DFT results

compound	space group	system	functional	remark	log₁₀ of the permeability Φ (atoms m⁻¹ s⁻¹) at 100 °C	log₁₀ of the permeability Φ (atoms m⁻¹ s⁻¹) at 400 °C	log₁₀ of the permeability Φ (atoms m⁻¹ s⁻¹) at 800 °C
orthorhombic titanium monosilicide	Pnma, #62	interstitial bromine diffusion, parallel to [010], the direction of highest diffusivity, in 1 bar HBr + 1 bar H2, treated as a dilute solid solution with no compound phases, at equilibrium Br replaces one Si and pushes it off its site	r2SCAN + harmonic transition-state theory	not checked against measurements; the lowest interstitial has a host atom off its site, which may take a high barrier to reach; in the undisturbed crystal it would dissolve less, bind to vacancies more strongly and perhaps move faster; the small cell strains the interstitial, raising its energy; the small cell strains the saddle, raising its energy; one saddle of the network is mostly a move of host atoms, with an assumed prefactor; reaching this path from the most stable site may cost more	-99.7	-47.9	-23.8
hexagonal tungsten monocarbide	P-6m2, #187	interstitial argon diffusion, at rest Ar takes a site of C and pushes that atom out, in the fastest direction, nearly isotropic, under 1 bar of Ar, as if the solution stayed dilute and no compound formed	PBEsol + harmonic transition-state theory on rescaled r2SCAN geometries and vibrations	not checked against measurements; the small cell strains the interstitial, raising its energy; the small cell strains the saddle, raising its energy	-237.9	-125.0	-72.6